| Crystal | Symmetry | System | Method | Remark | Result | expt. |
|---|---|---|---|---|---|---|
| ZnTe | - | - | GGA-PBE | doubtful | average electronic part of the relative permittivity 9.063 | electronic permittivity 7.3 (cubic, 300 K) |
| cubic VCoSi | F$\bar{4}$3m | - | GGA-PBE | doubtful | average electronic part of the relative permittivity 28.26 | - |
| rocksalt CsI | - | +3% biaxial strain in the (111) plane | PBE+D3(BJ) | - | average electronic part of the relative permittivity 2.821; isotropically averaged refractive index n(λ → ∞) 1.680; double refraction (n$_e$ − n$_o$) -0.015 | unstrained CsI (CsCl type, Pm-3m): electronic permittivity 3 (infrared reflectivity oscillator fit); unstrained CsI (Pm-3m): refractive index 1.8 (298 K, Tl-activated) |
| SnGeSiN4 | Cm | - | GGA-PBEsol | doubtful | average electronic part of the relative permittivity 6.746 | - |
| cubic SrTiO3 | Pm-3m | - | GGA-PBEsol | - | average electronic part of the relative permittivity 6.378; isotropically averaged refractive index n(λ → ∞) 2.526; double refraction (n$_e$ − n$_o$) 0.000 | electronic permittivity 6.2 (square of refractive index), refractive index 2.49 (average index); SrTiO3 (phase not stated): size of the birefringence 0.0024 (single crystal, fully 18O-substituted, approximate low-temperature maximum, under 1.40 kV/cm along [110], rotating analyzer) |
| tetragonal ordered Cd$_{0.5}$Zn$_{0.5}$Te | P$\bar{4}$m2 | -2% biaxial strain in the (001) plane | GGA-PBE | doubtful | average electronic part of the relative permittivity 9.301; isotropically averaged refractive index n(λ → ∞) 3.050 | - |
| orthorhombic CaCl$_2$ | Pnnm | - | GGA-PBEsol | - | average electronic part of the relative permittivity 2.856; isotropically averaged refractive index n(λ → ∞) 1.690 | refractive index 1.52 (at 589 nm, 298 K) |
| tetragonal ordered AlP$_{0.25}$Sb$_{0.25}$As$_{0.5}$ | I$\bar{4}$ | +2.4% biaxial strain in the (001) plane, other dimensions held | GGA-PBEsol | doubtful | average electronic part of the relative permittivity 10.37; isotropically averaged refractive index n(λ → ∞) 3.221 | - |